Calculated properties

1. 3C-SiC [F-43m], interstitial Co, charge +1, 2 unpaired electrons, no free-carrier scattering, 1e20 defects/cm³: r2SCAN + T-matrix and Boltzmann transport (remark: this method missed its lab check on dopants that give free carriers; the defect's scattering is probably a little low; leaves out scattering by the defect's spin or reorientation) mode-averaged phonon-defect scattering rate at 2 THz with only the interatomic force constants (IFCs) perturbed 0.15 ns⁻¹, mode-averaged phonon-defect scattering rate at 3 THz with only the interatomic force constants (IFCs) perturbed 0.92 ns⁻¹, mode-averaged phonon-defect scattering rate at 4 THz with only the interatomic force constants (IFCs) perturbed 3.7 ns⁻¹, mode-averaged phonon-defect scattering rate at 6 THz with only the interatomic force constants (IFCs) perturbed 43 ns⁻¹, mode-averaged phonon-defect scattering rate at 8 THz with only the interatomic force constants (IFCs) perturbed 130 ns⁻¹, mode-averaged phonon-defect scattering rate at 12 THz with only the interatomic force constants (IFCs) perturbed 100 ns⁻¹
2. ZnInGaO4 (indium gallium zinc oxide) [R3m], substitutional Na impurity at the In site (Na_In), ordered approximant, net defect charge -2 e, 1×10²⁶ defects/m³, e-ph scattering omitted: HSE06 (partly with r2SCAN force constants) + T-matrix and Boltzmann transport (remark: the same calculation in r2SCAN missed its lab check on dopants that give free carriers; the defect's scattering is probably a little low; the change in the bonds probably reaches beyond the atoms calculated; the real, disordered material conducts heat much less well) mode-averaged phonon-defect scattering rate at 2 THz with only the interatomic force constants (IFCs) perturbed 61 ns⁻¹
3. monoclinic ZrO2 [P21/c], Ge on Zr's site, neutral, 1e20 defects/cm³: r2SCAN + T-matrix and Boltzmann transport (remark: this method missed its lab check; the host's anharmonic force constants fit less well than usual) mode-averaged phonon-defect scattering rate at 1.5 THz with only the interatomic force constants (IFCs) perturbed 1.3 ns⁻¹, mode-averaged phonon-defect scattering rate at 2 THz with only the interatomic force constants (IFCs) perturbed 5.1 ns⁻¹, mode-averaged phonon-defect scattering rate at 3 THz with only the interatomic force constants (IFCs) perturbed 77 ns⁻¹, mode-averaged phonon-defect scattering rate at 4 THz with only the interatomic force constants (IFCs) perturbed 88 ns⁻¹, mode-averaged phonon-defect scattering rate at 6 THz with only the interatomic force constants (IFCs) perturbed 78 ns⁻¹, mode-averaged phonon-defect scattering rate at 8 THz with only the interatomic force constants (IFCs) perturbed 120 ns⁻¹
4. ZnTe (zinc telluride) [F-43m], substitutional Si impurity at the Zn site (Si_Zn), q = 0, Si displaced into an interstitial–vacancy-like geometry, n_def = 1 × 10²⁰ cm⁻³: PBEsol (partly with r2SCAN force constants) + T-matrix and Boltzmann transport (remark: the same calculation in r2SCAN missed its lab check) mode-averaged phonon-defect scattering rate at 0.5 THz with only the interatomic force constants (IFCs) perturbed 0.21 ns⁻¹, mode-averaged phonon-defect scattering rate at 1 THz with only the interatomic force constants (IFCs) perturbed 8.9 ns⁻¹, mode-averaged phonon-defect scattering rate at 1.5 THz with only the interatomic force constants (IFCs) perturbed 58 ns⁻¹, mode-averaged phonon-defect scattering rate at 2 THz with only the interatomic force constants (IFCs) perturbed 65 ns⁻¹
5. wurtzite GaN [P63mc], Mn on Ga's site, charge +2, 2 unpaired electrons, no free-carrier scattering, 1e20 defects/cm³: HSE06 (partly with r2SCAN force constants) + T-matrix and Boltzmann transport (remark: the same calculation in r2SCAN missed its lab check on dopants that give free carriers; the defect's scattering is probably a little low; leaves out scattering by the defect's spin or reorientation; the change in the bonds probably reaches beyond the atoms calculated; from a small supercell, whose images affect the defect strongly) mode-averaged phonon-defect scattering rate at 1 THz with only the interatomic force constants (IFCs) perturbed 0.013 ns⁻¹, mode-averaged phonon-defect scattering rate at 1.5 THz with only the interatomic force constants (IFCs) perturbed 0.078 ns⁻¹, mode-averaged phonon-defect scattering rate at 2 THz with only the interatomic force constants (IFCs) perturbed 0.29 ns⁻¹, mode-averaged phonon-defect scattering rate at 3 THz with only the interatomic force constants (IFCs) perturbed 2.1 ns⁻¹, mode-averaged phonon-defect scattering rate at 4 THz with only the interatomic force constants (IFCs) perturbed 12 ns⁻¹, mode-averaged phonon-defect scattering rate at 6 THz with only the interatomic force constants (IFCs) perturbed 53 ns⁻¹
6. cubic boron nitride, interstitial C atom (C_i), charge state -1, 1 unpaired electron, free-carrier scattering neglected, defect concentration 1 × 10²⁰ cm⁻³: PBEsol (partly with r2SCAN force constants) + T-matrix and Boltzmann transport (remark: the same calculation in r2SCAN missed its lab check on dopants that give free carriers; the defect's scattering is probably a little low; leaves out scattering by the defect's spin or reorientation; from a small supercell, whose images affect the defect strongly) mode-averaged phonon-defect scattering rate at 3 THz with only the interatomic force constants (IFCs) perturbed 0.46 ns⁻¹, mode-averaged phonon-defect scattering rate at 4 THz with only the interatomic force constants (IFCs) perturbed 1.8 ns⁻¹, mode-averaged phonon-defect scattering rate at 6 THz with only the interatomic force constants (IFCs) perturbed 27 ns⁻¹, mode-averaged phonon-defect scattering rate at 8 THz with only the interatomic force constants (IFCs) perturbed 130 ns⁻¹, mode-averaged phonon-defect scattering rate at 12 THz with only the interatomic force constants (IFCs) perturbed 100 ns⁻¹, mode-averaged phonon-defect scattering rate at 16 THz with only the interatomic force constants (IFCs) perturbed 94 ns⁻¹
7. MgO (magnesium oxide) [Fm-3m], interstitial As atom (As_i), q = -1, n_def = 1 × 10²⁰ cm⁻³, no scattering by free carriers: PBEsol (partly with r2SCAN force constants) + T-matrix and Boltzmann transport (remark: the same calculation in r2SCAN missed its lab check on dopants that give free carriers; the defect's scattering is probably a little low) mode-averaged phonon-defect scattering rate at 2 THz with only the interatomic force constants (IFCs) perturbed 29 ns⁻¹, mode-averaged phonon-defect scattering rate at 3 THz with only the interatomic force constants (IFCs) perturbed 330 ns⁻¹, mode-averaged phonon-defect scattering rate at 4 THz with only the interatomic force constants (IFCs) perturbed 550 ns⁻¹, mode-averaged phonon-defect scattering rate at 6 THz with only the interatomic force constants (IFCs) perturbed 330 ns⁻¹, mode-averaged phonon-defect scattering rate at 8 THz with only the interatomic force constants (IFCs) perturbed 250 ns⁻¹, mode-averaged phonon-defect scattering rate at 12 THz with only the interatomic force constants (IFCs) perturbed 360 ns⁻¹
8. cubic BAs [F-43m], interstitial Ti, charge +1, 3 unpaired electrons, no free-carrier scattering, 1e20 defects/cm³: r2SCAN + T-matrix and Boltzmann transport (remark: this method missed its lab check on dopants that give free carriers; leaves out scattering by the defect's spin or reorientation) mode-averaged phonon-defect scattering rate at 1.5 THz with only the interatomic force constants (IFCs) perturbed 0.25 ns⁻¹, mode-averaged phonon-defect scattering rate at 2 THz with only the interatomic force constants (IFCs) perturbed 0.86 ns⁻¹, mode-averaged phonon-defect scattering rate at 3 THz with only the interatomic force constants (IFCs) perturbed 5.8 ns⁻¹, mode-averaged phonon-defect scattering rate at 4 THz with only the interatomic force constants (IFCs) perturbed 44 ns⁻¹, mode-averaged phonon-defect scattering rate at 6 THz with only the interatomic force constants (IFCs) perturbed 120 ns⁻¹, mode-averaged phonon-defect scattering rate at 8 THz with only the interatomic force constants (IFCs) perturbed 100 ns⁻¹